At the r2SCAN on r2SCAN+rVV10 geometries level, a Mo atom (in a molecule with no bond to the surface; bonded to 4 N) of intact adsorbed Mo(NtBu)2(NMe2)2 on SiO2(101) (α-cristobalite, single SiOH: 4.9 nm⁻²) (adsorbed at a surface density of 0.61 × 10¹⁴ per cm²) shows a Bader charge of Mo (ground state) of 2.20 e, a Bader charge of Mo (with the core hole, counting its charge) of 1.84 e and an adsorbate's gain of Bader electrons with the core hole (which overstates the charge transfer) of 0.08.
At the r2SCAN on r2SCAN+rVV10 geometries level, a Mo atom (bonded to 6 C) of intact adsorbed Mo(CO)6 on bare Cu(100) (coverage 0.99 per nm²) (remark: at best metastable, as a reacted form is lower) shows a Bader charge of Mo (ground state) of 1.33 e, a Bader charge of Mo (with the core hole, counting its charge) of 1.00 e and an adsorbate's gain of Bader electrons with the core hole (which overstates the charge transfer) of 0.94.
At the r²SCAN level, the Cl–Mo complex (Cl_Se–Mo_W) in 2H-tungsten(IV) selenide (2H polytype, at the measured lattice, charge +1, atom: Mo with 1 Cl at 2.47 Å and 5 Se at 2.52 to 2.53 Å, part of the defect) shows a Bader charge of Mo (ground state) of 1.01 e.
According to r2SCAN on r2SCAN+rVV10 geometries, a Mo atom (bonded to 2 O and 2 Cl, and to O of the surface) of intact adsorbed MoO2Cl2 on pristine (0001) facet of hexagonal-phase La2O3 (adsorbed at a surface density of 0.83 × 10¹⁴ per cm²) (remark: a little less sure, as it converged slowly) has a Bader charge of Mo (with the core hole, counting its charge) of 2.19 e and an adsorbate's gain of Bader electrons with the core hole (which overstates the charge transfer) of 0.40.
According to r²SCAN, an extra Mo atom in amorphous ZrO2 (charge +4, mean over cells' lowest sites) (remark: a learned potential made the glass) has a Bader charge of Mo of 2.26 e and a net spin moment of 2 μB.
At the r²SCAN level, the O–Ta complex (O_S–Ta_Mo) in 2H-molybdenum(IV) sulfide [#194] (2H polytype, at the measured lattice, charge -1, atom: Mo with 1 O at 2.08 Å and 5 S at 2.39 to 2.42 Å, 2.1 Å from the defect) shows a Bader charge of Mo (ground state) of 1.35 e and a change in the Bader charge of Mo (from the perfect crystal) of 0.09 e.
According to r2SCAN on r2SCAN+rVV10 geometries, a surface Mo atom (bonded to O, H and 10 Mo; 1.2 Å below the adsorbate-free surface's top heavy atom; one of 2 alike) beside reacted SiH2(NHtBu)2 (split into C8H21N2Si (on O) and H (on Mo)) on Mo(110) slab with a p(2×1) array of O adatoms in threefold-coordinated hollows (½ monolayer) (adsorbed at a surface density of 0.55 × 10¹⁴ per cm²) (remark: other products may be lower) has a Bader charge of Mo (ground state) of 0.46 e and a Bader charge of Mo (with the core hole, counting its charge) of 0.01 e.
According to r²SCAN, Mo interstitial in a-SrTiO3 (in charge state +4, mean value across supercells) (remark: a learned potential made the glass) has a Bader charge of Mo (at the start of migration) of 2.27 e, a net spin moment (at the start of migration) of 2 μB, a distance from Mo to its nearest atom (at the start of migration) of 1.91 Å and a strain energy of the glass (at the start of migration) of 9.32 eV.
According to r²SCAN, a Mo atom (bonded to 1 H at 1.85 Å and 10 Mo at 2.60 to 3.18 Å; bonded to the added H; in the electrode's outer plane) at H on O's site (1.8 Å into the monoclinic HfO2(010) from the electrode's outer plane) in a stack of sandwich of m-phase HfO2(010) between molybdenum (110) slabs (oxygen content raised by 5.6 atoms per nm²) (remark: one small model of the interface) has a Bader charge of Mo (ground state) of 0.10 e.
According to r²SCAN, vacancy-mediated migration of Mo in intermetallic OsAl [#221] (Mo substituting for Os together with an Os vacancy as the initial state, whose lowest-energy solute-vacancy complex places Mo on an Al site) has a Bader charge of Mo (at the transition state) of -0.10 e, a magnetic moment of Mo (at the transition state) of 0 μB, a relaxation volume (at the transition state) of 5.7 Å³, a shortest Mo-Os distance (at the transition state) of 2.56 Å and a shortest Mo-Al distance (at the transition state) of 2.57 Å.
According to r²SCAN, vacancy-mediated migration of Mo in intermetallic IrAl [#221] (on the Al sublattice, in a pair with one Al vacancy) has a Bader charge of Mo (at the transition state) of 1.06 e, a magnetic moment of Mo (at the transition state) of 1.09 μB, a relaxation volume (at the transition state) of 7.5 Å³ and a shortest Mo-Ir distance (at the transition state) of 2.27 Å.
At the r²SCAN level, cleavage through a sheet of Mo on Ir sites in the (111) plane of Ir [Fm-3m] (3.91 Mo per nm² or 1 per 4 primitive cells of the plane, neutral cell, cut between atomic planes 2.22 Å apart, with Mo in the crystal before cleaving) shows a Bader charge of Mo of 1.18 e, a shortest Mo-Ir distance of 2.713 Å and an expansion normal to the sheet of 0.05 Å.